AgFeNiAl (space group F-43m, no. 216) | PET-OMat-S (machine-learned potential) | formation energy: -0.01 eV/atom
IrCoCuAl (space group F-43m, no. 216) | r2SCAN (remark: doubtful: it includes the strain energy of another functional's geometry) | formation energy: -0.26 eV/atom
PtPdGe (space group P-62m) | PBE | formation energy: -0.48 eV/atom
CoNiTe2 (space group R-3m, no. 166) | PBEsol | formation energy: 0.02 eV/atom
In6Te (space group R-3m, no. 166) | r2SCAN | formation energy: -0.03 eV/atom
WReS2Te2 (space group P-6m2, no. 187) | PBE+D3(BJ) | formation energy: -0.19 eV/atom
BiSbS3, 2D sheet | PET-OMat-S (machine-learned potential) | formation energy: -0.28 eV/atom
ordered VWS0.5Se3.5 (space group P3m1, no. 156) | r2SCAN+D3(BJ)-ATM (remark: doubtful: it includes the strain energy of another functional's geometry) | formation energy: -0.76 eV/atom
TaP (space group P-6m2) | optB88-vdW | formation energy: -0.92 eV/atom
LiOsSi2O6 (space group Fm-3m, no. 225) | PBE | formation energy: -0.66 eV/atom
cubic perovskite cesium lead bromide | PBEsol+D3(BJ) | formation energy: -1.63 eV/atom
GaAlO3 (space group Cm, no. 8) | RPBE (remark: doubtful: it includes the strain energy of another functional's geometry) | formation energy: -2.13 eV/atom
ordered Mg2Sn0.5Si0.5O4 (space group F-43m, no. 216) | LDA (remark: doubtful: it includes the strain energy of another functional's geometry) | formation energy: -2.82 eV/atom
ZnSe (space group P4/nmm) | r2SCAN+rVV10 | formation energy: -0.63 eV/atom [measured: ZnSe (F-43m): formation enthalpy = -163 kJ/mol, or -0.8447 eV/atom (298 K)]
B5As2Sb3 (space group R3m, no. 160) | PBE | formation energy: 0.28 eV/atom
RuCuAl6 (space group P-6m2, no. 187) | PBEsol (remark: doubtful: it includes the strain energy of another functional's geometry) | formation energy: -0.23 eV/atom
Ga2AlAsSb2 (space group I-4m2, no. 119) | PBEsol | formation energy: 0.02 eV/atom
CuScTe2 (space group R-3m, no. 166) | PBEsol | formation energy: -0.62 eV/atom
Pb2SnTiO6 (space group P4mm, no. 99) | PBEsol (remark: doubtful: it includes the strain energy of another functional's geometry) | formation energy: -1.90 eV/atom
Al8Se5S3 (space group Pm) | r2SCAN+rVV10 (remark: doubtful: it includes the strain energy of another functional's geometry) | formation energy: -0.91 eV/atom
RuCo3Ni2 (space group Pmmm, no. 47) | MS2 (remark: doubtful: it includes the strain energy of another functional's geometry) | formation energy: 0.05 eV/atom
rhenium sulfide selenide, 2D sheet | PBE | formation energy: -0.19 eV/atom
SnGeSeTe (space group R3m) | LDA | formation energy: -0.22 eV/atom
lithium scandate (space group R-3m, no. 166) | SevenNet-l3i5 (machine-learned potential) | formation energy: -2.97 eV/atom
Li2SrNb2S7 (space group I4/mmm, no. 139) | MACE-MPA-0 (machine-learned potential) | formation energy: -1.08 eV/atom
IrCo2NiSi8 (space group C2/m) | MACE-MPA-0 (machine-learned potential) | formation energy: -0.47 eV/atom
L12 PdCu3 | WC (remark: doubtful: it includes the strain energy of another functional's geometry) | formation energy: -0.10 eV/atom
ordered In0.5Al0.5P0.5Sb0.5 (space group P3m1, no. 156) | LAK | formation energy: -0.38 eV/atom
LiNbO3-type ZnTiO3 (space group R3c) | PW91 (remark: doubtful: it includes the strain energy of another functional's geometry) | formation energy: -2.38 eV/atom [measured: ZnTiO3 (R-3): formation enthalpy = -309.1 kcal/mol, or -2.681 eV/atom (298 K)]
GeSi3O8 (space group Pmmm) | MACE-MPA-0 (machine-learned potential) | formation energy: -2.51 eV/atom
Ba3SnNb2O9 (space group P4/mmm, no. 123) | PBEsol | formation energy: -2.78 eV/atom
B2 TaW | r2SCAN (remark: doubtful: it includes the strain energy of another functional's geometry) | formation energy: -0.09 eV/atom